Within r2SCAN+rVV10, Ca2GaH2 in I4/mmm (remark: the magnetic order is undecided) is found to have a maximum atomic magnetic moment μ_max of 0.33 μB, a saturation magnetization of 0.13 T, an unsigned degree of spin polarisation at E_F of 35 % and an energetic preference for ferromagnetism over the lowest-lying alternative ordering of 0.0 meV per magnetic atom.
zinc-blende BeSe in F-43m was studied in at 0 K, r2SCAN, where its max. clamped EO coefficient r_ij equals 0.43 pm/V, its maximum clamped n³r/ε (ε along the applied field) equals 0.75 pm/V and its clamped n³r along the optimal direction equals 5.6 pm/V.